Simulation summary

diffusion Monte Carlo on cohesion (with LDA's fixed nodes, against r²SCAN) predicts that tetragonal Be<sub>6</sub>SiC<sub>4</sub> in P-4m2 has a ΔE<sub>coh</sub> (DMC − DFT) of -0.24 eV per atom. r²SCAN+U, by a search for non-collinear orders predicts that rhombohedral Ti<sub>3</sub>V<sub>10</sub>O<sub>16</sub> in R-3m has a net moment μ<sub>net</sub> with unconstrained spin directions of 0.00 μB per formula unit. DFT (r2SCAN) gives triclinic Fe<sub>3</sub>N<sub>3</sub>H<sub>2</sub> in P-1 a theoretical band gap of 0.58 eV. hybrid DFT (HSE06) gives tetragonal SrLa<sub>2</sub>Al<sub>2</sub>TiO<sub>9</sub> in I4/mmm a modulus of elasticity (HSE06) of 322 GPa, a modulus of rigidity from HSE06 of 131 GPa and a modulus of volume elasticity of 202 GPa. DFT (r2SCAN) gives orthorhombic Mn<sub>2</sub>IrPd<sub>2</sub> in Cmmm a B<sub>0</sub> of 171 GPa. DFT (r2SCAN) predicts that rhombohedral RBBF in R32 has a calculated density of 2.96 g/cm3, an E<sub>hull</sub> (compound itself excluded from the hull) of -31 meV atom⁻¹ and a cohesive energy per atom of 5.80 eV per atom. hybrid DFT (HSE06) gives monoclinic ZrSn<sub>2</sub>S<sub>4</sub> in C2/m a theoretical band gap of 0.61 eV. DFT (r2SCAN) predicts that rhombohedral Li<sub>6</sub>TiSi in R-3m (remark: the magnetic order is undecided) has a magnetization M of 0.10 Bohr magnetons per atom. r²SCAN+DMFT at 600 K with a fixed double counting, paramagnetic gives hexagonal Ti<sub>2</sub>Mn<sub>3</sub>Ge in P6<sub>3</sub>/mmc (double counting: fixed, bands: r2scan, kelvin: 600) a DMFT gap in the paramagnetic phase of 0.0 eV, a largest long-lived local moment along one axis in paramagnetic DMFT of 0.70 μB and a largest instantaneous local magnetic moment along one axis from DMFT of 2.13 μB. DFT (r2SCAN) gives Fe13Si2 in P-1 a magnetization M of 2.17 Bohr magnetons per atom. DFT (r2SCAN) gives orthorhombic V<sub>3</sub>Cu<sub>2</sub> in Fmmm (remark: the magnetic order is undecided) a magnetization M of 0.00 Bohr magnetons per atom. DFT (r2SCAN) predicts that a (021)-oriented triclinic Mn<sub>2</sub>Al<sub>2</sub>O<sub>7</sub> surface in P-1 has a surface energy per unit area of 1.56 J m⁻².